Calculated properties

Formula  Space group  Functional  Remark  Mixing energy relative to SiO₂ and GeO₂ in the Ibam structure [meV per atom]
Si₂GeO₆  Ima2, #46  HSE06  doubtful: it includes the strain energy of another functional's geometry  1.871